{"compound": "β-Si3N4(0001) with 6.0 NH2 and 6.0 NH per nm²", "system": "etch step (*N)2(*NH)TiF + H2O(g) → (*N)2TiF(OH)···*NH2 (H2O adding across the Ti-N back bond (to *NH); Ti in place of the reacting Si atom), 1.50 nm² cell", "method": "HSE06-D3(BJ)//r²SCAN+rVV10", "calculated thin-slab bandgap (before the etch step, surface states included) [eV]": 4.07, "pre-reaction highest occupied energy level of the slab with respect to vacuum [eV]": -5.10, "lowest unoccupied orbital energy of the initial slab on the absolute vacuum scale [eV]": -1.03, "calculated thin-slab energy gap at the reaction saddle point, taking surface states into account [eV]": 3.74, "calculated HOMO–LUMO gap of the thin slab with the reaction products adsorbed, including surface states [eV]": 3.70}
{"compound": "hydroxylated β-Ga2O3(010), with 5.8 terminal OH and 5.8 bridging OH per nm²", "system": "etch step HCl(g) → Cl (on 1 Ga) + H (on 1 OH) (HCl splitting its H-Cl bond, starting over Ga and O), 1.37 nm² cell", "method": "HSE06-D3(BJ)//r²SCAN+rVV10", "calculated thin-slab bandgap (before the etch step, surface states included) [eV]": 4.62, "pre-reaction highest occupied energy level of the slab with respect to vacuum [eV]": -7.80, "lowest unoccupied orbital energy of the initial slab on the absolute vacuum scale [eV]": -3.18, "calculated HOMO–LUMO gap of the thin slab with the reaction products adsorbed, including surface states [eV]": 4.24}
{"compound": "Si(100)-(2×1), with one H on each dimer atom", "system": "etch step (*Si)SiBr3 → *SiBr + SiBr2(g) (SiBr2 leaving; once the site has reacted with 2 HBr), 1.18 nm² cell", "method": "HSE06-D3(BJ)//r²SCAN+rVV10", "remark": "its k-points omit Γ, so the gap may be too wide", "calculated thin-slab bandgap (before the etch step, surface states included) [eV]": 2.24, "pre-reaction highest occupied energy level of the slab with respect to vacuum [eV]": -5.80, "lowest unoccupied orbital energy of the initial slab on the absolute vacuum scale [eV]": -3.56}
{"compound": "dimerized Ge(100)-(2×1) with one terminal Ge-F bond per dimer atom", "system": "etch step (*Ge)2(*GeF)GeF + F2(g) → (*Ge)2GeF2 + *GeF2 (F2 breaking the Ge-Ge dimer bond), cell area 1.28 nm²", "method": "HSE06-D3(BJ)//r²SCAN+rVV10", "remark": "its k-points omit Γ, so the gap may be too wide", "calculated thin-slab bandgap (before the etch step, surface states included) [eV]": 1.74, "pre-reaction highest occupied energy level of the slab with respect to vacuum [eV]": -7.59, "lowest unoccupied orbital energy of the initial slab on the absolute vacuum scale [eV]": -5.85, "calculated thin-slab E_gap incl. surface states after reaction and desorption of any volatile product [eV]": 1.75, "highest occupied eigenvalue of the reacted slab, referenced to the vacuum level, with no gas-phase products present [eV]": -7.61, "E_LUMO − E_vac of the slab (after the step, any gaseous product desorbed) [eV]": -5.86}
{"compound": "hydroxylated (101) face of α-cristobalite (SiO2) bearing 4.9 Q³ silanols per nm²", "system": "etch step (*O)3Hf(OH) + HCl(g) → (*O)3HfCl + H2O(g) (HCl replacing OH; Hf in place of the reacting Si atom), cell area 1.63 nm²", "method": "HSE06-D3(BJ)//r²SCAN+rVV10", "calculated thin-slab bandgap (before the etch step, surface states included) [eV]": 7.62, "pre-reaction highest occupied energy level of the slab with respect to vacuum [eV]": -9.07, "lowest unoccupied orbital energy of the initial slab on the absolute vacuum scale [eV]": -1.45, "calculated thin-slab E_gap incl. surface states after reaction and desorption of any volatile product [eV]": 7.57, "highest occupied eigenvalue of the reacted slab, referenced to the vacuum level, with no gas-phase products present [eV]": -9.03, "E_LUMO − E_vac of the slab (after the step, any gaseous product desorbed) [eV]": -1.46}
{"compound": "H-passivated Si(001)-2×1", "system": "reaction SiH3CH3(g) + H* → SiH2CH3* + H2(g) (exchange with a surface group; the two bonds swap partners) at a surface Ge atom next to Ge, cell area 2.36 nm²", "method": "HSE06-D3(BJ)//r²SCAN+rVV10", "remark": "its k-points omit Γ, so the gap may be too wide", "calculated electronic gap of the thin slab model with its surface states prior to the reaction step [eV]": 2.42, "vacuum-aligned highest occupied eigenvalue of the initial slab [eV]": -5.62, "position of the initial slab's lowest empty electronic state relative to E_vac [eV]": -3.20, "calculated E_LUMO − E_HOMO of the thin slab in the TS configuration (surface states counted) [eV]": 1.77, "calculated energy gap of the reacted thin slab including surface states once any gaseous product has left [eV]": 2.42, "E_HOMO (slab, vs. vacuum, after reaction, any gas product removed) [eV]": -5.49}
{"compound": "clean InP(110) slab", "system": "reaction PH2C(CH3)3(g) → PHC(CH3)3* + H* (dissociative adsorption; PHC(CH3)3 goes to the In atom and H to the P atom) at two bonded surface atoms (bare In and bare P), cell area 1.47 nm²", "method": "HSE06-D3(BJ)//r²SCAN+rVV10", "remark": "its k-points omit Γ, so the gap may be too wide", "calculated electronic gap of the thin slab model with its surface states prior to the reaction step [eV]": 2.37, "vacuum-aligned highest occupied eigenvalue of the initial slab [eV]": -5.83, "position of the initial slab's lowest empty electronic state relative to E_vac [eV]": -3.46, "calculated E_LUMO − E_HOMO of the thin slab in the TS configuration (surface states counted) [eV]": 2.40, "calculated HOMO–LUMO gap of the thin slab with adsorbed reaction products (including surface states) [eV]": 2.38}
{"compound": "AlN(10-10) with each surface Al terminated by one F and each surface N by one H", "system": "etch step *NH + HBr(g) → Br (on 1 Al) + *NH-H (HBr splitting its H-Br bond), cell area 0.93 nm²", "method": "HSE06-D3(BJ)//r²SCAN+rVV10", "calculated thin-slab bandgap (before the etch step, surface states included) [eV]": 6.05, "pre-reaction highest occupied energy level of the slab with respect to vacuum [eV]": -9.18, "lowest unoccupied orbital energy of the initial slab on the absolute vacuum scale [eV]": -3.14, "calculated thin-slab energy gap at the reaction saddle point, taking surface states into account [eV]": 5.38, "calculated HOMO–LUMO gap of the thin slab with the reaction products adsorbed, including surface states [eV]": 5.48}
{"compound": "bare surface of amorphous Al2O3", "system": "reaction HfCl4 → HfCl3* + Cl* (dissociative adsorption), cell area 1.11 nm²", "method": "r²SCAN+rVV10", "remark": "one patch of a glass that a learned potential made", "calculated electronic gap of the thin slab model with its surface states prior to the reaction step [eV]": 4.30, "calculated E_LUMO − E_HOMO of the thin slab in the TS configuration (surface states counted) [eV]": 4.41, "calculated HOMO–LUMO gap of the thin slab with adsorbed reaction products (including surface states) [eV]": 4.38}
{"compound": "(000-1)-oriented 4H-SiC with an otherwise H-saturated surface", "system": "reaction H(g) + F* → HF(g) (abstraction by a radical) at a surface C atom, H adsorbed on a neighboring C atom, simulation cell of 0.98 nm²", "method": "HSE06-D3(BJ)//r²SCAN+rVV10", "remark": "its k-points omit Γ, so the gap may be too wide", "calculated electronic gap of the thin slab model with its surface states prior to the reaction step [eV]": 3.76, "vacuum-aligned highest occupied eigenvalue of the initial slab [eV]": -4.99, "position of the initial slab's lowest empty electronic state relative to E_vac [eV]": -1.22, "calculated E_LUMO − E_HOMO of the thin slab in the TS configuration (surface states counted) [eV]": 2.89, "calculated energy gap of the reacted thin slab including surface states once any gaseous product has left [eV]": 1.95, "E_HOMO (slab, vs. vacuum, after reaction, any gas product removed) [eV]": -4.64}